{"formula": "gaseous Ti(NEt2)2", "case": "name: bis(diethylamido)titanium", "xc": "ωB97M-V//ωB97X-D3(BJ)", "ground-state 2S + 1 value": 3}
{"formula": "aqueous cleavage of the Si-H bond of Si(SiH3)(PH2)(OH)-H (a cluster model of silicon with phosphorus) by HF2⁻", "case": "3 additional explicit water molecules, 1 M etchant, associative mechanism", "xc": "LC-ωPBE-D3(BJ)/SMD//B3LYP-D4", "remark": "this method missed its lab check", "overall free-energy barrier ΔG‡ (25 °C, largest climb from the reactants or any earlier minimum) [kJ mol⁻¹]": 65.1, "log₁₀(k_TST/s⁻¹) per bond (25 °C, [etchant] = 1 M)": 1.4}
{"formula": "surface site with coordination number 5 on α-AlF₃(011̄2)", "case": "reaction AlBr2* + F* + SiBr4(g) → AlBr3* + SiFBr3(g) at a top Al atom (originally bonded to 5 F), 1.92 nm² slab cell", "xc": "ωB97M-V//r²SCAN+rVV10", "remark": "not checked against measurements; a state may be metastable", "ΔE_uptake of the ligand [eV]": 1.29}
{"formula": "interstitial H at the coincidence interface of B20 CoSi(001) with two sheets of graphene", "case": "one solute atom per 0.77 nm², matched at 4:15 surface cells, rotated by 15°, graphene strained by 0.8% and -3%", "xc": "r²SCAN+rVV10", "remark": "not checked against measurements; an idealized interface, with no sites tried inside the graphene; may not be fully relaxed; the host has moments that may be an artifact; the interface was relaxed in a higher electronic state", "ΔE_seg for the preferred segregation site, vs an interstitial site in bulk CoSi (<0 = bound) [eV]": -1.08}
{"formula": "bare amorphous InGaZnO4", "case": "C atom (bonded to 2 H, O and C; C-O 1.41 Å, C-C 1.51 Å; one of 3 alike) of intact adsorbed Si(OEt)4, coverage 0.86 per nm²", "xc": "HSE06 ΔSCF on r²SCAN+rVV10 geometries", "remark": "its lab check passed, but had no case like this; one small patch, and a learned potential made the glass; at best metastable, as a reacted form is lower", "C 1s core ionization energy (relative to the vacuum level of the surface with no adsorbate, calibrated using one experimental peak) [eV]": 292.04}
{"formula": "unsupported 6-cation-layer (011) slab cleaved from ferroelectric o-Hf₀.₅Zr₀.₅O₂ (Pca21)", "case": "[001] polar axis, Hf and Zr on alternating atomic planes, coverage per 37 Å² of 1 OH⁻ (positive face) and 1 H⁺ (negative face)", "xc": "r²SCAN+rVV10", "remark": "not checked against measurements", "deviation of the cation interplanar spacing d_1,2 from its bulk value (planes indexed from the surface with positive polarization charge) [%]": -23.0, "deviation of the cation interplanar spacing d_2,3 from its bulk value (planes indexed from the surface with positive polarization charge) [%]": 12.1, "deviation of the cation interplanar spacing d_3,4 from its bulk value (planes indexed from the surface with positive polarization charge) [%]": -4.2, "deviation of the cation interplanar spacing d_4,5 from its bulk value (planes indexed from the surface with positive polarization charge) [%]": 6.3, "deviation of the cation interplanar spacing d_5,6 from its bulk value (planes indexed from the surface with positive polarization charge) [%]": -10.8}
{"formula": "the gas-phase dissociative electron attachment e⁻ + Mg(SiH3)2 → Mg(SiH3)⁻ + SiH3", "xc": "B2GP-PLYP-D3(BJ)//ωB97X-D3(BJ)", "remark": "not checked against measurements", "thermochemical threshold at 0 K [eV]": 1.29}
{"formula": "bare W(110)", "case": "reaction HfCl4 → HfCl3* + Cl* at a full inhibitor layer of ethanol (bound by EtOH → C2H5O* + ½ H2; 6.7 per nm²), less one molecule per cell,, 1.48 nm² cell, gas at 10 Pa", "xc": "transition-state theory on rev-vdW-DF2//r²SCAN+rVV10", "remark": "not checked against measurements; from a constrained structure, not a true saddle; the inhibitors move aside, over an unknown barrier; the reference layer relaxed to a lower form; the top may be a constrained point on the way into the layer; with estimated vibrations", "lg(r_net / s⁻¹) per site, competing pathways excluded, T = 150 °C": -5.5, "lg(r_net / s⁻¹) per site, competing pathways excluded, T = 250 °C": -4.6, "lg(r_net / s⁻¹) per site, competing pathways excluded, T = 350 °C": -4.8}
{"formula": "O vacancy near the interface of SiO2 on Si(001) under 1.5% biaxial compression", "case": "Δz = 0.3 Å into Si from interface 1, site with coordination 2 (all Si)", "xc": "HISS", "remark": "one site in one model; shallow levels aren't counted", "defect charge stable across the Si bandgap [e]": 0.00}
{"formula": "O vacancy in the vicinity of the a-InGaZnO₄/a-HfO₂ interface", "case": "6.7 Å into the amorphous InGaZnO4 from interface 2, total charge 0, reaction: the O vacancy + H2 → 2 H on its cations", "xc": "RPBE", "remark": "one path at one site in one model; may include a change elsewhere in the stack; not checked against measurements", "energy of the transition state with respect to the neutral site plus free H₂ [eV]": 1.84}
{"formula": "amorphous SiO₂ surface with an OH density of 4.1 nm⁻²", "case": "reaction O-H* + SiH2I2 → O-SiHI2* + H2, 1.45 nm² supercell, gas pressure 10 Pa", "xc": "transition-state theory on optB88-vdW//r²SCAN+rVV10", "remark": "r2SCAN+rVV10 missed its lab check on sticking probabilities; one patch of a glass that a learned potential made; the slab has a lower form; with estimated vibrations", "log10[k(250 °C)/s⁻¹] for the adsorbed precursor state reacting": -1.3}
{"formula": "Ge (germanium)", "case": "Taᵢ defect, in the energetically most favorable arrangement on its migration route", "xc": "DFT (PBEsol)", "remark": "the same calculation in r2SCAN missed its lab check", "relaxation volume for q = +2, EF at the VBM [Å^3]": 17.9, "defect relaxation volume in charge state +2 at EF = E_CBM [Å^3]": 32.0}
{"formula": "aqueous cleavage of the B-O bond of [B(OH)F2-OSiH3]⁻ (a cluster model of borosilicate glass) by water", "case": "3 further explicit waters, in pure water, an alternative to the lowest path found, dissociative path", "xc": "DLPNO-CCSD(T)/CBS//B3LYP-D4 plus ωB97M-V/SMD solvation", "remark": "this method missed its lab check; rough, as a constrained structure stands in for a saddle", "overall free-energy barrier ΔG‡ (25 °C, largest climb from the reactants or any earlier minimum) [kJ mol⁻¹]": 117.7}
{"formula": "bare Ir(111)", "case": "surface Ir atom (bonded to 9 Ir, and to N of the adsorbate; 0.2 Å above the adsorbate-free surface's top heavy atom; one of 2 alike) beside intact adsorbed Ta(NMe2)5, coverage 0.98 per nm²", "xc": "RPBE ΔSCF on r²SCAN+rVV10 geometries", "remark": "its lab check passed, but had no case like this; partly dissociated, with a bond stretched by over 18%", "iridium 4f7/2 electron binding energy below the Fermi level after calibration against a single experimental peak [eV]": 60.61, "EB(Ir 4f7/2) − EB(substrate Ir 4f7/2) [eV]": -0.20}
{"formula": "gas-phase EI fragmentation pathway SiCl₃(O₂CH) + e⁻ → SiCl₂(O₂CH) + Cl⁺ + 2e⁻", "xc": "B2GP-PLYP-D3(BJ)//ωB97X-D3(BJ)", "remark": "not checked against measurements", "thermochemical threshold at 0 K [eV]": 17.58}
{"formula": "La on Al's site in a stack of amorphous Al2O3 between Mo(110) electrodes", "case": "8.5 Å from the electrode's outer plane at interface 1, in the amorphous Al2O3, at a site bonded to 4 O, 8.9×10¹³ per cm²", "xc": "LAK", "remark": "one site in one model; unstable Bader basins", "electrons donated by the defect to the electrode (Bader)": 0.23, "net Bader charge of the La atom [e]": 2.23}
{"formula": "SrSn", "sg": "Cmcm", "case": "r2SCAN-optimized geometry with lattice parameters c < a < b", "xc": "HSE06 hybrid DFT", "ρλ along the a axis at constant λ [×10⁻¹⁶ Ω m²]": 41.4, "b-axis ρ₀λ figure of merit in the constant-mean-free-path approximation [×10⁻¹⁶ Ω m²]": 78.8, "(ρ₀λ)_c, constant mean free path [×10⁻¹⁶ Ω m²]": 29.5, "ratio λ/⟨σ⟩ of mean free path to direction-averaged conductivity (constant λ) [×10⁻¹⁶ Ω m²]": 42.4}
{"formula": "3C-carborundum", "case": "Ta_{C} defect, q = +1, Ta relaxed off-site, no electron–phonon scattering", "xc": "r²SCAN + T-matrix and Boltzmann transport", "remark": "this method missed its lab check on dopants that give free carriers; the defect's scattering is probably a little low; may not be converged in the phonon mesh", "phonon thermal conductivity at room temperature and a defect density of 1 × 10¹⁷ cm⁻³ [W/(m K)]": 498, "κL at room temperature with 1 × 10¹⁸ defects/cm³ [W/(m K)]": 459, "phonon contribution to the thermal conductivity at room temperature with 1 × 10¹⁹ defects per cm³ [W/(m K)]": 326, "phononic thermal conductivity at room temperature with 1 × 10²⁰ defects per cubic centimeter [W/(m K)]": 130}
{"formula": "polar orthorhombic (Pca21) Hf0.5Zr0.5O2 with Y on 6.25% of the cation sites and compensating vacancies on 1.56% of the O sites", "case": "(001) film at -2% biaxial strain, one quasi-random Hf15Zr15Y2O63 cell, lowest unconstrained path found for polarization reversal in 32 formula units", "xc": "r²SCAN+rVV10", "remark": "not checked against measurements; the path passes a structure below both polar states", "activation barrier for ferroelectric switching [meV per formula unit]": 29.5}
{"formula": "reaction MoHCp2* → MoH(Cp)* + (Cp)* on Mo/N-terminated β-Mo2N(001)", "xc": "optB88-vdW//rev-vdW-DF2", "remark": "this method puts whole depositions too far uphill", "energy change of the surface reaction, each species adsorbed on its own [eV]": -0.45}
{"formula": "amorphous Ga-Zn oxide (Ga:Zn = 1:2)", "case": "O atom (bonded to 4 Zn at 1.94 to 2.00 Å) (the lower in coupling of 2 such), defect-free, quenched sample 2", "xc": "HSE06 on r²SCAN geometries", "remark": "such values missed their lab check; a learned potential made the glass", "¹⁷O QCC (C_Q) [MHz]": -2.27}
{"formula": "dissociation of adsorbed cyclo[CH(O)CH₂CH₂CHCHCH₂CH₂CH] into cyclo[CCH₂CH₂CH(O)CHCH₂CH₂CH]* and H* on Rh(111)", "xc": "rev-vdW-DF2", "remark": "this method missed its lab check", "activation energy (Ea) relative to the adsorbed reactant state [eV]": 0.28}
{"formula": "GaN (gallium mononitride)", "case": "F_{N} defect, direction-averaged, neutral vacancy-interstitial-type complex with fluorine off-center", "xc": "PBEsol (partly with r²SCAN force constants) + T-matrix and Boltzmann transport", "remark": "the same calculation in r2SCAN missed its lab check", "phonon thermal conductivity at room temperature and a defect density of 1 × 10¹⁷ cm⁻³ [W/(m K)]": 223, "κL at room temperature with 1 × 10¹⁸ defects/cm³ [W/(m K)]": 213, "phonon contribution to the thermal conductivity at room temperature with 1 × 10¹⁹ defects per cm³ [W/(m K)]": 167, "phononic thermal conductivity at room temperature with 1 × 10²⁰ defects per cubic centimeter [W/(m K)]": 76.3}
{"formula": "(100) slab in vacuum with 3 cation layers cleaved from bulk θ-Al₂O₃ (space group C2/m)", "case": "bare slab, Miller indices for a 11.8 × 2.9 × 5.6 Å cell", "xc": "HSE06 on r²SCAN+rVV10 geometries", "remark": "this method missed its lab check; the k-mesh can miss a band edge", "bulk-referenced ionization potential on the side with the higher vacuum level [eV]": 10.48, "ionization energy (IE) from the bulk VBM to the lower of the two faces' vacuum levels [eV]": 7.79}